Calculated properties

When BaMg2P2 in Fddd is calculated with r2SCAN+rVV10, the electron occupation of the 5p subshell per barium atom is 6.0, the barium 5p band centre (filled states only, valence band top at zero) is -13.27 eV, the electron occupation of the 3p subshell per phosphorus atom is 5.0 and the phosphorus 3p band centre (filled states only, valence band top at zero) is -1.67 eV.

We ran DFT (r2SCAN) on triclinic TiPd$_{3}$Au intermetallic in P-1 and found that its DOS at E$_{F}$ with SOC is 0.44 per eV per atom.

When orthorhombic BaAg$_{2}$SnSe$_{4}$ (barium silver tin selenide) in Ama2 is calculated with r2SCAN+rVV10, the electron occupation of the 5p subshell per tin atom is 2.1, the electron occupation of the 4p subshell per selenium atom is 4.8 and the selenium 4p band centre (filled states only, valence band top at zero) is -2.54 eV.

We ran DFT (r2SCAN) on orthorhombic BaIrSn$_{2}$ intermetallic in Cmcm and found that its electric field gradient (EFG) V$_{zz}$ at barium nuclei is -11.6 ×10²¹ V/m², its Ba quadrupolar asymmetry parameter η$_{Q}$ is 0.78, its magnitude of the Ba quadrupole coupling constant is 66.4 MHz, its frequency of the uppermost Ba NQR line is 36.5 MHz, its electric field gradient (EFG) V$_{zz}$ at tin nuclei is 10.1 ×10²¹ V/m² and its Sn quadrupolar asymmetry parameter η$_{Q}$ is 0.45.

When orthorhombic ScHfNi$_{10}$ intermetallic in Pmmm is calculated with DFT (r2SCAN), the saturation magnetisation μ_0M_s is 0.27 T and the P(E$_{F}$) is -46 %.

When rhombohedral ordered In$_{0.5}$Ga$_{0.5}$I in R-3m is calculated with r2SCAN+rVV10 shifted to the HSE06 gap, the zero-frequency electronic refractive index is 2.81, the high-frequency dielectric constant ε$_{∞}$ is 7.87, the n at 589 nm is 3.31, the long-wavelength birefringence is 0.028, the 589 nm birefringence is 0.060 and the direct absorption onset at α = 1 μm⁻¹ is 1.71 eV.

When cubic Tl$_{4}$Pa$_{3}$SbO$_{12}$ in Im-3m is calculated with DFT (r2SCAN), the m$_{e}$* is 2.40 mₑ.

When rhombohedral CaHfAsP in R3m is calculated with DFT (r2SCAN), the reflectance at 450 nm is 29 %, the reflectance at 550 nm is 47 %, the reflectance at 633 nm is 46 % and the reflectance at 650 nm is 46 %.

We ran DFT (r2SCAN) on cubic TiNbRu$_{2}$ intermetallic in Fm-3m and found that its real part of the relative permittivity at 633 nm is 21 and its dielectric loss factor ε″ at 633 nm wavelength is 25.

We ran DFT (r2SCAN) on ZrTiCS in P-3m1 and found that its electron occupation of the 4d subshell per zirconium atom is 3.0, its DOS-weighted average of E − E$_{F}$ over occupied Zr 4d states is -3.79 eV, its electron occupation of the 3d subshell per titanium atom is 2.8, its DOS-weighted average of E − E$_{F}$ over occupied Ti 3d states is -2.97 eV, its electron occupation of the 2p subshell per carbon atom is 3.4 and its DOS-weighted average of E − E$_{F}$ over occupied C 2p states is -3.53 eV.

When C28H34 in P-1 is calculated with r2SCAN+rVV10, the energy offset between the first and second valence bands is 0.65 eV.

We ran r2SCAN+rVV10 on triclinic Ti$_{2}$VS$_{6}$ (titanium vanadium sulfide) in P-1 and found that its magnetic moment is 0.11 μB/atom.

When monoclinic ordered Cs$_{0.5}$Rb$_{0.5}$FeCl$_{4}$ in C2/m is calculated with hybrid DFT (HSE06), the calculated band gap is 3.65 eV.

When tetragonal ordered Cs$_{0.8}$Rb$_{0.2}$I in I4/mmm is calculated with r2SCAN+rVV10, the electron occupation of the 5p subshell per cesium atom is 6.0, the cesium 5p band centre (filled states only, valence band top at zero) is -6.81 eV, the electron occupation of the 4p subshell per rubidium atom is 6.0, the rubidium 4p band centre (filled states only, valence band top at zero) is -9.51 eV, the electron occupation of the 5p subshell per iodine atom is 5.8 and the iodine 5p band centre (filled states only, valence band top at zero) is -0.35 eV.

When trigonal Mg$_{3}$Pd$_{2}$Zn$_{2}$Ga$_{4}$ intermetallic in P-3m1 is calculated with DFT (r2SCAN), the bare plasma frequency ω$_{pl}$ is 6.38 eV, the r.m.s. Fermi speed is 9.54 ×10⁵ m/s, the bulk resistivity × electron mean free path is 12.0 ×10⁻¹⁶ Ω m², the smallest principal plasma frequency is 5.93 eV, the largest principal plasma frequency is 6.59 eV and the ρλ along the most favorable axis is 11.4 ×10⁻¹⁶ Ω m².

We ran DFT (r2SCAN) on orthorhombic Mn$_{2}$Co$_{3}$Ge (manganese cobalt germanide) in Cmmm and found that its Mn-3d N(E$_{F}$) per eV per Mn atom is 0.48, its Co-3d N(E$_{F}$) per eV per Co atom is 0.53, its Ge-4s N(E$_{F}$) per eV per Ge atom is 0.029 and its Ge-4p N(E$_{F}$) per eV per Ge atom is 0.13.

When SrCrMnP2 in I-4m2 is calculated with DFT (r2SCAN), the resistivity–mean free path product along the worst axis is 298 ×10⁻¹⁶ Ω m².

We ran DFT (r2SCAN) on LaPd2Zn2 in I4/mmm and found that its heat of formation is -0.66 eV atom⁻¹.

When orthorhombic AgCuS (silver copper sulfide) in Pnma is calculated with DFT (r2SCAN), the average Bader volume per Ag atom is 19.4 Å³, the average Bader volume per Cu atom is 13.4 Å³ and the average Bader volume per S atom is 20.6 Å³.

We ran r2SCAN+U on orthorhombic FrNiTiOF$_{5}$ in Imma and found that its cell volume per atom is 15.4 Å³/atom.

When tetragonal LaEu$_{2}$SnN (lanthanum europium tin nitride) in P4/mmm is calculated with r2SCAN+rVV10, the first-neighbor distance r(Eu–N) is 2.52 Å, the first-neighbor distance r(La–N) is 2.53 Å and the first-neighbor distance r(La–Sn) is 3.56 Å.

We ran DFT (r2SCAN) on orthorhombic Fe$_{5}$Pt intermetallic in Cmmm and found that its heat of formation is -0.16 eV atom⁻¹.

We ran DFT (r2SCAN) on monoclinic LaTaN$_{3}$ (lanthanum tantalum nitride) in Cm and found that its shear modulus of elasticity is 73.2 GPa, its tensile modulus is 186 GPa, its Poisson coefficient is 0.27, its theoretical density is 8.82 g/cc, its bulk modulus B is 106 GPa and its elastic anisotropy (universal index) is 2.7.

When monoclinic HgV$_{2}$Se$_{4}$ (mercury vanadium selenide) in C2/m is calculated with r2SCAN+rVV10, the unsigned on-site spin magnetic moment (V, w/ SOC) is 1.25 μB.

We ran r2SCAN+rVV10 on Cm2Br5 in P21/m and found that its nearest-neighbour distance d(Cm–Br) is 2.90 Å.

We ran DFT (r2SCAN) on chopinite Mg$_{3}$(PO$_{4}$)$_{2}$ and found that its average Bader volume per Mg atom is 4.8 Å³, its average Bader volume per P atom is 2.7 Å³ and its average Bader volume per O atom is 15.3 Å³.

We ran r2SCAN+rVV10 on rhombohedral Tb$_{7}$FeI$_{12}$ (terbium iron iodide) in R-3 and found that its effective mass of electrons in the (001) plane is 4.6 mₑ and its effective electron mass in the c direction is 0.89 mₑ.

We ran DFT (r2SCAN) on RbBiMo2O8 in P21/c and found that its energy offset between the first and second valence bands is 0.00 eV.

When monoclinic CrCeSr₂O₆ in P2₁/c is calculated with r2SCAN+U, the electric field gradient (EFG) V$_{zz}$ at strontium nuclei is -3.89 ×10²¹ V/m², the Sr quadrupolar asymmetry parameter η$_{Q}$ is 0.66, the magnitude of the Sr quadrupole coupling constant is 28.7 MHz, the frequency of the uppermost Sr NQR line is 4.60 MHz, the electric field gradient (EFG) V$_{zz}$ at chromium nuclei is -8.23 ×10²¹ V/m² and the Cr quadrupolar asymmetry parameter η$_{Q}$ is 0.07.

When hexagonal ordered Cs$_{0.5}$Rb$_{2}$K$_{0.5}$Sb in P-6m2 is calculated with r2SCAN+rVV10, the electron occupation of the 5s subshell per antimony atom is 1.8, the antimony 5s band centre (filled states only, valence band top at zero) is -7.41 eV, the electron occupation of the 5p subshell per antimony atom is 4.7 and the antimony 5p band centre (filled states only, valence band top at zero) is -0.58 eV.

When hexagonal LaNi$_{3}$Ga$_{2}$ intermetallic in P6/mmm is calculated with DFT (r2SCAN), the calculated band gap is 0.00 eV.

When L12 MgAg3 in Pm-3m is calculated with DFT (r2SCAN), the spectral position of the reflectivity minimum is 480 nm and the reflectance at the dip is 50 %.